minrecordite (CaZnC2O6) by GGA-PBE -> ΔE_mix vs. R-3c CaCO3 and R-3c ZnCO3 -0.767 meV/atom